DFT results

crystal  system  theory  remark  result
monoclinic ZrO2  migration of the Ga_Zr–V_Zr pair, net charge -5  HSE06  The guest and the vacancy have formal charges of one sign, so they may repel, and be kept together only by the definition; this method missed its lab check  ΔE_m ([0 1 0] direction) 2.56 eV
AlAs  interstitial sulfur (S_i) diffusion, net charge 0  CCSD(T) embedded in RPA+  The region's orbitals weren't clearly set apart from the rest in both structures, so the two regions may not be alike  ΔE_m for three-dimensional migration 0.89 eV
Nb  interstitial hydrogen (H_i) diffusion  r2SCAN  -  ΔE_m for 3D migration 0.14 eV
ordered ferroelectric HfZrO4  interstitial indium (In_i) diffusion, triply positive  CCSD(T) embedded in RPA+  r2SCAN's barrier changed by +0.40 eV from the smaller supercell to the larger, so it may not be converged in the cell's size; r2SCAN's value in the smaller cell, where this and the later corrections are taken, differs from the larger cell's by 0.41 eV; this method missed its lab check  ΔE_m ([1 0 0] direction) 2.29 eV